First-principles data

SrCaGa2 (Amm2), (010) surface, 8.2 Å film / r2SCAN (remark: doubtful: it includes the strain energy of another functional's geometry) / surface energy γ: 0.71 J/m2
Ag2Cu5 (I4/mmm), (100) surface, 5.5 Å film / HSE06 (remark: doubtful: it includes the strain energy of another functional's geometry) / surface energy γ: 1.20 J/m2
PtTa (Pmma, No. 51), (001) face, t_film = 10.0 Å / HSE06 (remark: doubtful: it includes the strain energy of another functional's geometry) / surface energy γ: 2.48 J/m2
Ni₆SbTe₂ (I4mm, No. 107), (100) face, t_film = 5.6 Å / PBEsol (remark: doubtful: the cells may differ in a second way, such as a distortion that only some of them made, so their differences needn't come from the stated change) / surface energy γ: 1.25 J/m2
Ni₂Ti₂GeSi (Pmc2₁, No. 26), (010) face, t_film = 14.0 Å / vdW-DF-cx (remark: doubtful: it includes the strain energy of another functional's geometry) / surface energy γ: 2.74 J/m2
Ni₂Pt (Cmcm, No. 63), (001) face, t_film = 9.2 Å / HSE06 (remark: doubtful: it includes the strain energy of another functional's geometry) / surface energy γ: 1.67 J/m2
CoRuCaAs₂ (I4̄m2, No. 119), (100) face, t_film = 5.9 Å / MACE-MPA-0 (machine-learned potential) (remark: doubtful: the cell's symmetry or starting geometry may have kept it from a lower structure) / surface energy γ: 1.22 J/m2
Ga2GeBi (I-42d), (110) surface, 8.5 Å film / HISS (remark: doubtful: it includes the strain energy of another functional's geometry) / surface energy γ: 0.42 J/m2
PdMoV₂ (P4/mmm, No. 123), (110) face, t_film = 4.3 Å / r2SCAN+SOC / surface energy γ: 2.22 J/m2
Pd8AuZn2 (C2/m), (001) surface, 5.9 Å film / r2SCAN / surface energy γ: 1.68 J/m2
Sn₃Pd₂Y₃ (P6̄2m, No. 189), (101̄0) face, t_film = 19.6 Å / PBEsol / surface energy γ: 1.42 J/m2
LaTi2Ga4 (I4/mmm), (100) surface, 13.7 Å film / HSE06 (remark: doubtful: it includes the strain energy of another functional's geometry) / surface energy γ: 1.49 J/m2
Al₆Ga₂Co (Immm, No. 71), (001) face, t_film = 18.7 Å / r2SCAN+rVV10 / surface energy γ: 1.16 J/m2
PtRhScMg (F4̄3m, No. 216), (110) face, t_film = 8.9 Å / HSE06 (remark: doubtful: it includes the strain energy of another functional's geometry) / surface energy γ: 1.55 J/m2
CoB (Pnma), (110) surface, 6.5 Å film / r2SCAN (remark: doubtful: it includes the strain energy of another functional's geometry) / surface energy γ: 2.90 J/m2
AlGaIn₂Te₄ (I4̄2m, No. 121), (100) face, t_film = 12.4 Å / HISS (remark: doubtful: it includes the strain energy of another functional's geometry) / surface energy γ: 0.15 J/m2